[PBEsol] In4NP3 (Cm): theoretical band gap = 0.0 eV
[LDA] BeCd2ZnTe4 (R3m), +3% biaxial strain in the (0001) plane: theoretical smallest direct gap = 0.766 eV
[PBEsol] TiNiCuIn (F-43m): volume = 14 Å³/atom
[PBEsol+D3(BJ)] Cu2CdSnSeSTe2 (Cm): density of states within about 0.4 eV of the Fermi level = 0.129 states/eV per atom
[LDA] BeO (P63/m), at 6 GPa: theoretical band gap = 6.5 eV; vs expt.: BeO (P63mc) at ambient pressure: band gap 10.6 eV
[LAK] Cu2Sb (Fm-3m): density of states within about 0.2 eV of the Fermi level = 0.392 states/eV per atom, mean Fermi velocity = 8.773 10⁵ m/s
[r2SCAN] CaCu4In (F-43m): lattice constant a = 7.186 Å, density = 7.323 g/cm³, mean distance to the nearest neighbour = 2.677 Å
[r2SCAN] W2NbMo5 (C2/m): density of states within about 0.2 eV of the Fermi level = 0.507 states/eV per atom
[HSEsol] C49 TiSi2 (Cmcm) (remark: without LO-TO splitting): top optical phonon = 485 cm-1
[EAM (force field)] TiPt8 (I4/mmm): lowest optical phonon at the zone centre (negative if imaginary) = 79.02 cm⁻¹
[WC] LaCu4In (F-43m) (remark: without LO-TO splitting): top optical phonon = 227 cm-1
[MS1] Ca3SeC3 (Cmmm): mean electron mass = 0.43 m_e